Calculated properties

## Ir(CH<sub>2</sub>CHCH<sub>2</sub>)(CO)<sub>3</sub>* dissociation into Ir(CH<sub>2</sub>CHCH<sub>2</sub>)(CO)<sub>2</sub>* and CO* on Ir(100)
rev-vdW-DF2 results
remark: this method puts whole depositions too far uphill
reaction energy (each species adsorbed separately): -0.40 eV

## gaseous SbMe2(NHtBu), name: (tert-butylamido)dimethylantimony
G0W0@ωB97X-D3(BJ)//ωB97X-D3(BJ) results
remark: not checked against measurements
binding energy of occupied level 8 (counted from the highest, with levels of like energy grouped): 13.8 eV
binding energy of occupied level 9 (counted from the highest, with levels of like energy grouped): 14.2 eV
binding energy of occupied level 10 (counted from the highest, with levels of like energy grouped): 15.0 eV
binding energy of occupied level 11 (counted from the highest, with levels of like energy grouped): 15.8 eV
binding energy of occupied level 12 (counted from the highest, with levels of like energy grouped): 16.8 eV
binding energy of occupied level 13 (counted from the highest, with levels of like energy grouped): 18.2 eV

## amorphous oxide of In and Zn in the atomic ratio 1:1, O atom (bonded to 2 In and 2 Zn; 3.00 Å from the defect) at an O vacancy with one H 2.3 Å away (charge -1; as H on metal; the missing O was bonded to 1 In and 3 Zn; the metals nearest to the vacant site are In at 1.9 Å, Zn at 2.0 Å, Zn at 2.2 Å, Zn at 2.2 Å and In at 3.0 Å)
LAK on r2SCAN geometries results
remark: such values missed their lab check; a learned potential made the glass; it may ionize in a larger cell; metals trap two of the electrons, and in HSE06 such forms are almost never as stable as charge +1; the sign means little, as η is near 1
quadrupole coupling C_Q of ¹⁷O: 1.66 MHz

## clean GaAs(001)-c(4×4)β surface, reaction Te(C2H5)2(g) → TeC2H5* + C2H5* (dissociative adsorption) at the two atoms of one dimer (bare As and bare As), middle dimer of the dimer group, 1.28 nm² slab cell
r2SCAN+rVV10 results
Te-As distance at the transition state (a bond that the reaction forms): 2.77 Å
C-As distance at the transition state (a bond that the reaction forms): 3.51 Å
Te-C distance at the transition state (a bond that the reaction breaks): 3.76 Å
lower bound on the transition state's imaginary frequency: 50 cm-1

## sinoite (Si<sub>2</sub>N<sub>2</sub>O), substitutional Cr on the Si site, M<sub>tot</sub> = 1 μ_B at q = +1, M<sub>tot</sub> = 2 μ_B at q = 0
r2SCAN results
remark: such values missed their lab check
relaxation energy (charge +1, from the geometry of charge 0): 0.69 eV
Huang Rhys factor (charge +1, from the geometry of charge 0): 9.9
effective phonon energy (charge +1, along the +1/0 configuration coordinate): 55 meV
relaxation energy (charge 0, from the geometry of charge +1): 0.76 eV
Huang Rhys factor (charge 0, from the geometry of charge +1): 11
effective phonon energy (charge 0, along the +1/0 configuration coordinate): 57 meV

## Ga at a Σ = 11 (332)[1-10] symmetric tilt GB in body-centred cubic Mo, solute coverage of one atom per 0.93 nm²
RPBE results
remark: the same calculation in r2SCAN missed its lab check
segregation energy from a substitutional site in bulk Mo (negative if bound) (most stable site): -0.43 eV

## OH⁻-mediated Si–Ge bond scission in the SiGe model cluster Si(GeH<sub>3</sub>)(OH)<sub>2</sub>-GeH<sub>3</sub> in water, no further explicit solvent waters, etchant at 1 M, associative pathway
ωB97M-V/C-PCM//B3LYP-D4 results
remark: this method missed its lab check; with so few waters the barrier may be far off; ωB97M-V's barriers for Ge and SiGe are far above those from measured etch rates
Gibbs energy barrier at 25 °C (largest rise from the reactants or any minimum reached first): 49.2 kJ/mol
log10 of the Eyring rate per bond in s⁻¹ (25 °C, 1 mol/L of etchant): 4.2

## bare hexagonal La<sub>2</sub>O<sub>3</sub>(0001) after exchange of 7.5 O/nm², each for 2 Cl, surface unit cell of 1.20 nm²
RPBE//r2SCAN+rVV10 results
remark: a rebuilt layer, which a real surface needn't reach
shift of the vacuum level from the unmodified surface (against the potential deep in the slab): 1.69 eV

## superlattice of alternating (111) layers of perovskite BaTiO<sub>3</sub> and BaSnO<sub>3</sub>, alternating 3 and 1 cation planes, zero stress, space group C2
r2SCAN+rVV10 results
remark: not checked against measurements
share of O in the valence band edge: 0.99
share of Ti in the conduction band edge: 0.90
share of O in the conduction band edge: 0.07

## amorphous oxide of Ga and Zn in the atomic ratio 1:5, Ga atom (bonded to 4 O; 3.94 Å from the defect) at an O vacancy holding two H (charge +2; as one H on metal and a hydroxyl; the missing O was bonded to 2 Ga and 1 Zn; nearest metals Ga at 1.7 Å, Zn at 2.0 Å, Ga at 2.9 Å, Zn at 3.0 Å and Ga at 3.3 Å)
LAK on r2SCAN geometries results
remark: such values missed their lab check; a learned potential made the glass
quadrupole coupling C_Q of ⁷¹Ga: -11.9 MHz

## molecular N<sub>2</sub> interstitial defect in amorphous GaZnO (Ga/Zn = 1/1), Fermi level at the CBM, referenced to gas-phase N<sub>2</sub>
r2SCAN results
remark: a learned potential made the glass; not checked against measurements; without dispersion
standard deviation over sites beside voids of the formation energy (charge 0): 0.30 eV

## amorphous HfO2 on amorphous In3GaZn2O8, O vacancy (charge +2; 4.0 Å into the amorphous In3GaZn2O8 from the interface; nearest its centre are O at 0.2 Å, In at 2.1 Å and In at 2.1 Å) in a stack
PBEsol on HSE06 geometries results
remark: atoms' shifts narrowly missed their lab check; one small model of the interface; atoms move off their sites; the defect has rebonded away from its first site
initial-state O 1s binding-energy shift caused by the defect (mean over 2 atoms 3.4 Å from the defect's centre): 0.35 eV
initial-state O 1s binding-energy shift caused by the defect (one atom 3.5 Å from the defect's centre): 0.98 eV
initial-state O 1s binding-energy shift caused by the defect (one atom 3.7 Å from the defect's centre): 1.03 eV
initial-state Zn 2p binding-energy shift caused by the defect (one atom 3.8 Å from the defect's centre): 0.38 eV

## wurtzite GaN (P63mc), Fe on Ga's site next to Li on Ga's site, in its lowest form at each charge
r2SCAN results
remark: not checked against measurements
relaxation volume (charge -1, Fermi level at the valence band top): 0.7 Å³
relaxation volume (charge -1, Fermi level at the conduction band bottom): -5.1 Å³
slope of the formation energy with tensile biaxial strain in the (001) plane (charge -1, Fermi level at the valence band top): 0 meV/%
slope of the formation energy with tensile strain under uniaxial stress along [100] (charge -1, Fermi level at the valence band top, minimum over orientations): -16 meV/%
slope of the formation energy with tensile strain under uniaxial stress along [100] (charge -1, Fermi level at the valence band top, maximum over orientations): 8 meV/%

## Si (Fd-3m), substitutional Mg on the Si site at the 90° Shockley partial dislocation, Burgers vector 1/6⟨112⟩, line along ⟨110⟩, glide plane (111), core structure: glide set, with the single-period reconstruction, one defect per 15.4 Å of line
r2SCAN results
distance from Mg to its nearest atom (at the core, charge 0): 2.47 Å
Löwdin charge of Mg (at the core, charge 0): 1.42 e
distance of its best site from the core's centre (charge 0): 1.1 Å
excess Voronoi volume of its best site in the clean core (charge 0): -1.2 %

## gas-phase ion-pair formation e⁻ + LaCl3(PMe3) → LaCl2(PMe3)⁺ + Cl⁻ + e⁻
ωB97M-V//ωB97X-D3(BJ) results
remark: not checked against measurements
thermochemical threshold energy at 0 K: 6.97 eV

## hydroxylated wurtzite ZnO(0001), with 5.6 bridging OH per nm², O atom (in CHO2; bonded to C, and to Zn of the surface; one of 2 alike) of the adsorbed product of the step OH* + HCOOH → O2CH* + H2O, coverage 0.92 per nm²
r2SCAN ΔSCF on r2SCAN+rVV10 geometries results
remark: not checked against measurements; the slab has an unscreened polarization field; the product may have lower forms
core-level O 1s binding-energy shift (relative to O bonded to C in gaseous HCOOH): -3.27 eV
initial-state part of the O 1s shift (relative to O bonded to C in gaseous HCOOH): -1.14 eV
final-state (screening) part of the O 1s shift (relative to O bonded to C in gaseous HCOOH): -2.13 eV